Computed values

crystal & space group & theory & result \\
\hline
WSeTe & P1 & HSE03 & calculated energy gap 0.00 eV \\
AsSe2 & R-3m & r2SCAN+D3(BJ) & density of states within about 0.2 eV of the Fermi energy 0.513 states/eV per atom \\